Crystal & Symmetry & Functional & Isotropic shear modulus μ (Hill approximation) [GPa] & Polycrystalline Young's modulus (Hill) [GPa] & Polycrystalline Poisson's ratio ν (Hill average) & Longitudinal sound velocity v$_{l}$ (polycrystalline) [km/s] & v$_{t}$ (polycrystal) [km/s] & Elastic Debye temperature θ$_{D}$ [K] \\
\hline
Ba$_{3}$Zn$_{2}$Ge$_{4}$ & C2/m & PET-OMat-S (machine-learned potential) & 29.42 & 71.01 & 0.207 & 3.825 & 2.326 & 251.1 \\